DFT results

* Pb₅La₂S₈ (space group C2/m, No. 12): HSE06 with spin-orbit coupling minimum direct gap minus fundamental gap from HSE06 with spin-orbit coupling 0.00 eV, decrease in the HSE06 bandgap on including SOC 0.85 eV
* CaAg2SiS4 (space group I222): HSE06 with spin-orbit coupling minimum direct gap minus fundamental gap from HSE06 with spin-orbit coupling 0.55 eV, decrease in the HSE06 bandgap on including SOC 0.01 eV
* Hg2SnSiP4 (space group I-4): HSE06 with spin-orbit coupling minimum direct gap minus fundamental gap from HSE06 with spin-orbit coupling 0.00 eV, decrease in the HSE06 bandgap on including SOC 0.01 eV
* NaAgSnTe₂ (space group Pnma, No. 62): HSE06 with spin-orbit coupling minimum direct gap minus fundamental gap from HSE06 with spin-orbit coupling 0.16 eV, decrease in the HSE06 bandgap on including SOC 0.07 eV
* Pb₃O₄ (space group P2₁/c, No. 14): HSE06 with spin-orbit coupling minimum direct gap minus fundamental gap from HSE06 with spin-orbit coupling 0.00 eV, decrease in the HSE06 bandgap on including SOC 0.05 eV
* NaBiSe₂ (space group P4₁2₁2, No. 92): HSE06 with spin-orbit coupling minimum direct gap minus fundamental gap from HSE06 with spin-orbit coupling 0.00 eV, decrease in the HSE06 bandgap on including SOC 0.52 eV
* Bi₂Se₂S (space group R3̄m, No. 166): HSE06 with spin-orbit coupling minimum direct gap minus fundamental gap from HSE06 with spin-orbit coupling 0.00 eV, decrease in the HSE06 bandgap on including SOC 0.68 eV
* KNbO₂ (space group P6₃/mmc, No. 194): HSE06 with spin-orbit coupling minimum direct gap minus fundamental gap from HSE06 with spin-orbit coupling 0.37 eV, decrease in the HSE06 bandgap on including SOC 0.00 eV
* AgCu₃I₄ (space group I4̄2m, No. 121): HSE06 with spin-orbit coupling minimum direct gap minus fundamental gap from HSE06 with spin-orbit coupling 0.00 eV, decrease in the HSE06 bandgap on including SOC 0.23 eV
* Sr₄Sb₂O (space group Pnma, No. 62): HSE06 with spin-orbit coupling minimum direct gap minus fundamental gap from HSE06 with spin-orbit coupling 0.00 eV, decrease in the HSE06 bandgap on including SOC 0.14 eV
* Ca₄Sn₃Te₇ (space group R3̄m, No. 166): HSE06 with spin-orbit coupling minimum direct gap minus fundamental gap from HSE06 with spin-orbit coupling 0.00 eV, decrease in the HSE06 bandgap on including SOC 0.23 eV
* BeTe (space group P6₃mc, No. 186): HSE06 with spin-orbit coupling minimum direct gap minus fundamental gap from HSE06 with spin-orbit coupling 0.83 eV, decrease in the HSE06 bandgap on including SOC 0.32 eV
* Bi₂O₅ (space group C2/c, No. 15): HSE06 with spin-orbit coupling minimum direct gap minus fundamental gap from HSE06 with spin-orbit coupling 0.03 eV, decrease in the HSE06 bandgap on including SOC -0.03 eV
* BaBi₂S₄ (space group R3̄m, No. 166): HSE06 with spin-orbit coupling minimum direct gap minus fundamental gap from HSE06 with spin-orbit coupling 0.00 eV, decrease in the HSE06 bandgap on including SOC 0.63 eV
* MgHg4Te5 (space group I-4m2): HSE06 with spin-orbit coupling minimum direct gap minus fundamental gap from HSE06 with spin-orbit coupling 0.00 eV, decrease in the HSE06 bandgap on including SOC 0.29 eV
* NaBiTe₂ (space group R3̄m, No. 166): HSE06 with spin-orbit coupling minimum direct gap minus fundamental gap from HSE06 with spin-orbit coupling 0.09 eV, decrease in the HSE06 bandgap on including SOC 0.85 eV
* Be₂GeSiAs₄ (space group Pc, No. 7): HSE06 with spin-orbit coupling minimum direct gap minus fundamental gap from HSE06 with spin-orbit coupling 0.11 eV, decrease in the HSE06 bandgap on including SOC 0.10 eV
* BeSi3As2 (space group P-4m2): HSE06 with spin-orbit coupling minimum direct gap minus fundamental gap from HSE06 with spin-orbit coupling 0.11 eV, decrease in the HSE06 bandgap on including SOC 0.06 eV
* Mg₃Te₂Se (space group Cc, No. 9): HSE06 with spin-orbit coupling minimum direct gap minus fundamental gap from HSE06 with spin-orbit coupling 0.00 eV, decrease in the HSE06 bandgap on including SOC 0.22 eV
* MgHgTe2 (space group Pmc21): HSE06 with spin-orbit coupling minimum direct gap minus fundamental gap from HSE06 with spin-orbit coupling 0.00 eV, decrease in the HSE06 bandgap on including SOC 0.28 eV
* Al2CTe (space group I-42d): HSE06 with spin-orbit coupling minimum direct gap minus fundamental gap from HSE06 with spin-orbit coupling 0.00 eV, decrease in the HSE06 bandgap on including SOC 0.13 eV
* HgBe2Te3 (space group Cc): HSE06 with spin-orbit coupling minimum direct gap minus fundamental gap from HSE06 with spin-orbit coupling 0.17 eV, decrease in the HSE06 bandgap on including SOC 0.30 eV
* Cu₂GaBTe₄ (space group I4̄, No. 82): HSE06 with spin-orbit coupling minimum direct gap minus fundamental gap from HSE06 with spin-orbit coupling 0.36 eV, decrease in the HSE06 bandgap on including SOC 0.23 eV
* Be2GeSi5As4 (space group Cm): HSE06 with spin-orbit coupling minimum direct gap minus fundamental gap from HSE06 with spin-orbit coupling 0.08 eV, decrease in the HSE06 bandgap on including SOC 0.07 eV
* Li₃Ag₁₄GaBr₁₈ (space group P31m, No. 157): HSE06 with spin-orbit coupling minimum direct gap minus fundamental gap from HSE06 with spin-orbit coupling 0.17 eV, decrease in the HSE06 bandgap on including SOC 0.03 eV
* Rb₃TlSn₄O₆ (space group R3, No. 146): HSE06 with spin-orbit coupling minimum direct gap minus fundamental gap from HSE06 with spin-orbit coupling 0.25 eV, decrease in the HSE06 bandgap on including SOC 0.19 eV
* CuBe₂AlTe₄ (space group Pmn2₁, No. 31): HSE06 with spin-orbit coupling minimum direct gap minus fundamental gap from HSE06 with spin-orbit coupling 0.33 eV, decrease in the HSE06 bandgap on including SOC 0.23 eV
* CuAl₅O₈ (space group P4₃32, No. 212): HSE06 with spin-orbit coupling minimum direct gap minus fundamental gap from HSE06 with spin-orbit coupling 0.08 eV, decrease in the HSE06 bandgap on including SOC 0.02 eV
* chalcopyrite InAlAs₂ (space group I4̄2d, No. 122): HSE06 with spin-orbit coupling minimum direct gap minus fundamental gap from HSE06 with spin-orbit coupling 0.00 eV, decrease in the HSE06 bandgap on including SOC 0.11 eV
* KHg2I (space group Cmcm): HSE06 with spin-orbit coupling minimum direct gap minus fundamental gap from HSE06 with spin-orbit coupling 1.06 eV, decrease in the HSE06 bandgap on including SOC 0.10 eV
* Y₂Bi₄O₈Te (space group P4/mmm, No. 123): HSE06 with spin-orbit coupling minimum direct gap minus fundamental gap from HSE06 with spin-orbit coupling 0.68 eV, decrease in the HSE06 bandgap on including SOC 0.38 eV
* Ag2CdGeSe4 (space group Pmn21): HSE06 with spin-orbit coupling minimum direct gap minus fundamental gap from HSE06 with spin-orbit coupling 0.00 eV, decrease in the HSE06 bandgap on including SOC 0.04 eV